Calculated properties

- Ti₃Te (Pm3̄m): DFT-LDA E_f -0.4 eV atom⁻¹